Computed values

## K2TiTeS2 (Cmcm)
r2SCAN+rVV10 results
volumetric mass density: 3.12 g/cc
energy above the lowest-energy combination of other phases: -22 meV atom⁻¹
cohesive energy Ec: 4.04 eV per atom

## Hg8Cd7PtTe8Se8 (P1), spin-restricted
r2SCAN+rVV10 results
volumetric mass density: 7.11 g/cc
cohesive energy Ec: 2.30 eV per atom

## SrMgF4 (P21)
r2SCAN meta-GGA results
volumetric mass density: 3.94 g/cc
energy above the lowest-energy combination of other phases: 16 meV atom⁻¹
cohesive energy Ec: 5.19 eV per atom
experimental value: SrMgF4 (Cmcm): density 3.9 g/cm³ (X-ray density, X-ray powder diffraction)

## Sc3Ge2 (P4/mbm)
r2SCAN meta-GGA results
volumetric mass density: 4.65 g/cc
energy above the lowest-energy combination of other phases: 84 meV atom⁻¹
cohesive energy Ec: 4.81 eV per atom
N(EF): 0.86 per eV per atom

## Nb2Pt (P42/mnm)
r2SCAN meta-GGA results
volumetric mass density: 12.41 g/cc
energy above the lowest-energy combination of other phases: 4 meV atom⁻¹
cohesive energy Ec: 6.72 eV per atom
N(EF): 0.93 per eV per atom

## Zr(HF)(HNO3)15(XeF2)12(NO3)Xe3F7 (Cm)
r2SCAN+D4 results
volumetric mass density: 3.24 g/cc
energy above the lowest-energy combination of other phases: 160 meV atom⁻¹

## InTe3 (Cmcm)
r2SCAN+rVV10 results
volumetric mass density: 6.73 g/cc
energy above the lowest-energy combination of other phases: 79 meV atom⁻¹
cohesive energy Ec: 2.73 eV per atom
N(EF): 0.35 per eV per atom

## dugganite-type Pb3Zn3V2TeO14
r2SCAN meta-GGA results
volumetric mass density: 6.30 g/cc
energy above the lowest-energy combination of other phases: -18 meV atom⁻¹
cohesive energy Ec: 4.62 eV per atom
experimental value: density 6.374 g/cm³ (trigonal, polycrystal, X-ray density)

## Co2AlSn2 (P-3m1)
r2SCAN meta-GGA results
volumetric mass density: 8.04 g/cc
energy above the lowest-energy combination of other phases: 161 meV atom⁻¹
cohesive energy Ec: 3.94 eV per atom
N(EF): 0.32 per eV per atom

## Ti (Pm-3n), spin-restricted
r2SCAN meta-GGA results
volumetric mass density: 4.57 g/cc
cohesive energy Ec: 4.44 eV per atom
N(EF): 2.892 per eV per atom
experimental value: Ti (P63/mmc): cohesive energy 4.855 eV per atom (0 K); Ti (α, hexagonal, P63/mmc): density 4.5 g/cm³

## ZnHfB4C16N16 (P-3m1)
r2SCAN+rVV10 results
volumetric mass density: 2.06 g/cc
energy above the lowest-energy combination of other phases: 607 meV atom⁻¹
cohesive energy Ec: 5.99 eV per atom
N(EF): 0.08 per eV per atom

## Sr3Al2As4 (C2/c)
r2SCAN+rVV10 results
volumetric mass density: 4.27 g/cc
energy above the lowest-energy combination of other phases: -42 meV atom⁻¹
cohesive energy Ec: 4.01 eV per atom
experimental value: density 4.259 g/cm³ (monoclinic, 200 K, from X-ray cell)

## Dy2FeCo2 (Immm)
r2SCAN meta-GGA results
volumetric mass density: 9.33 g/cc
energy above the lowest-energy combination of other phases: 33 meV atom⁻¹
N(EF): 0.64 per eV per atom

## Y8Cl (P-3m1), spin-restricted
r2SCAN meta-GGA results
volumetric mass density: 4.37 g/cc
cohesive energy Ec: 4.14 eV per atom
N(EF): 1.129 per eV per atom

## Sc3Ni (Pnma)
r2SCAN meta-GGA results
volumetric mass density: 3.92 g/cc
energy above the lowest-energy combination of other phases: -5 meV atom⁻¹
cohesive energy Ec: 4.44 eV per atom
N(EF): 1.09 per eV per atom

## Sc6SiSe5 (C2/m)
r2SCAN meta-GGA results
volumetric mass density: 4.67 g/cc
energy above the lowest-energy combination of other phases: -7 meV atom⁻¹
cohesive energy Ec: 5.16 eV per atom
N(EF): 0.50 per eV per atom